Crystal; Space group; System; Theory; Remark; Defect formation energy [eV]
YHfSb; P4/nmm; neutral H interstitial, 24-atom cell, from the pure elements; LDA; doubtful: it includes the strain energy of another functional's geometry; -1.0
Y2H2BrI3; No. 156; neutral Ar interstitial defect, 32-atom cell, from the pure elements; HSE06+D3(BJ); doubtful: it includes the strain energy of another functional's geometry; 1.5